With DFT-PBE, we obtain for Ni2FeMn in No. 47 (+1% biaxial strain in the (100) plane) a mean density of states in a window of roughly ±0.2 eV centred on EF of 0.837 states/eV per atom, a spin polarization ratio near the Fermi energy of -51.61 %, a largest local spin magnetic moment μ_spin of 3.367 μ_B, an elastic strain energy of 2.064 meV/atom and an average of the two in-plane principal stresses (tension taken as positive) of 2.892 GPa.
Calculations on TiHfB4 in No. 191 (+2.4% uniaxial strain along [0001]) with WC yield a mean density of states in a window of roughly ±0.2 eV centred on EF of 0.117 states/eV per atom, an elastic strain energy of 6.523 meV/atom and a σ_uniaxial (tensile > 0) of 9.720 GPa.
Calculations on Al2Cr2NbHfC2 in No. 156 with DFT (LDA) yield a mean density of states in a window of roughly ±0.2 eV centred on EF of 0.505 states/eV per atom.
With LAK, we obtain for Ru6NbAl in No. 123 (+3.6% biaxial strain in the (001) plane) a mean density of states in a window of roughly ±0.2 eV centred on EF of 1.316 states/eV per atom.
With DFT-PBE, we obtain for RuCoCdAl in P4mm a mean density of states in a window of roughly ±0.2 eV centred on EF of 1.011 states/eV per atom, a mean Fermi speed of 2.879 10⁵ m/s, a spin polarization ratio near the Fermi energy of -47.69 % and a largest local spin magnetic moment μ_spin of 0.886 μ_B.
Calculations on Fe3Al in Fm-3m with DFT-PBEsol yield a mean density of states in a window of roughly ±0.2 eV centred on EF of 0.860 states/eV per atom, a mean Fermi speed of 2.482 10⁵ m/s, a spin polarization ratio near the Fermi energy of -37.17 % and a largest local spin magnetic moment μ_spin of 2.307 μ_B. Measurements on it find an ordered moment of 1.46 μB (D03, for Fe, 298 K, A site, neutron diffraction).
With PBE+D3(BJ), we obtain for WVSSe3 in P3m1 a mean density of states in a window of roughly ±0.2 eV centred on EF of 0.219 states/eV per atom, a spin polarization ratio near the Fermi energy of -23.23 % and a largest local spin magnetic moment μ_spin of 0.804 μ_B.
Calculations on MoTiS3Se in No. 156 (on the lattice of WMoS3Se) with DFT-PBE yield a mean density of states in a window of roughly ±0.2 eV centred on EF of 0.248 states/eV per atom.
With optB86b-vdW, we obtain for alpha-molybdenum disilicide (-1% biaxial strain in the (110) plane) a mean density of states in a window of roughly ±0.2 eV centred on EF of 0.082 states/eV per atom.
Calculations on AlCuAgPt in No. 47 (+1% biaxial strain in the (001) plane) with SCAN yield a mean density of states in a window of roughly ±0.2 eV centred on EF of 0.347 states/eV per atom and a mean Fermi speed of 7.381 10⁵ m/s.
Calculations on WN (tungsten mononitride) in No. 186 with r2SCAN+SOC yield a mean density of states in a window of roughly ±0.2 eV centred on EF of 0.657 states/eV per atom and a mean Fermi speed of 3.845 10⁵ m/s.
With DFT-PBEsol, we obtain for BaSnO2S in P4/mmm (remark: doubtful) a mean density of states in a window of roughly ±0.2 eV centred on EF of 0.125 states/eV per atom.